{"compound": "GaAu6CuBa2", "space_group": "R-3m", "method": "r²SCAN", "ε_2^inter(3 eV)": 7.7, "ε_2^inter(5 eV)": 5.0}
{"compound": "Sc2Al3Ge", "space_group": "R-3m", "method": "r²SCAN", "ε_2^inter(3 eV)": 17, "ε_2^inter(5 eV)": 11}
{"compound": "ordered CaIn0.75Ga0.25", "space_group": "P4/mmm", "method": "r²SCAN", "ε_2^inter(0.5 eV)": 9.6, "ε_2^inter(0.75 eV)": 9.7, "ε_2^inter(1 eV)": 12, "ε_2^inter(1.25 eV)": 17, "ε_2^inter(1.5 eV)": 20, "ε_2^inter(2 eV)": 10}
{"compound": "Rh2Ni", "space_group": "Immm", "method": "r²SCAN", "ε_2^inter(3 eV)": 17, "ε_2^inter(5 eV)": 4.9}
{"compound": "Ga3Ca", "space_group": "P63/mmc", "method": "r²SCAN", "ε_2^inter(3 eV)": 12, "ε_2^inter(5 eV)": 6.1}
{"compound": "SnIn3Y2", "space_group": "Pmm2", "method": "r²SCAN", "ε_2^inter(3 eV)": 15, "ε_2^inter(5 eV)": 5.8}
{"compound": "SnRh5B2", "space_group": "Immm", "method": "r²SCAN", "ε_2^inter(0.5 eV)": 88, "ε_2^inter(0.75 eV)": 58, "ε_2^inter(1 eV)": 40, "ε_2^inter(1.25 eV)": 37, "ε_2^inter(1.5 eV)": 31, "ε_2^inter(2 eV)": 21}
{"compound": "AlIrMnCr", "space_group": "F-43m", "method": "r²SCAN", "ε_2^inter(3 eV)": 14, "ε_2^inter(5 eV)": 8.6}